Calculated properties

| Compound | Space group | Method | Remark | Calculated reach of empty surface states into the gap [eV] | Calculated reach of filled surface states into the gap [eV] | Calculated part of the gap that surface states fill [eV] |
|---|---|---|---|---|---|---|
| TlBiS₂ | R-3m | a search for surface states (r2SCAN) | a narrow gap among heavy atoms, without spin-orbit coupling | 0.00 | 0.00 | 0.00 |